DFT results

Compound	Space group	System	Method	Remark	Isotropic ¹⁷O hyperfine coupling a [MHz]	Axial ¹⁷O hyperfine coupling b (A∥ = a + 2b) [MHz]	Quadrupole coupling eQVzz/h of ¹⁷O [MHz]	Net spin on the atom (in its Voronoi cell) [electrons]
monoclinic HfO2	P21/c	N_O-Sc_Hf, charge -1, spin 1/2, on the O site with 4 Hf at a mean 2.20 Å, about C1 symmetry, nucleus: O with 3 Hf at 2.04 to 2.16 Å, 2.78 Å from the atom with the most spin	DD-PBE0 on HSE06 geometries	this charge is never the stable one	-8.64	-5.69	-0.64	0.033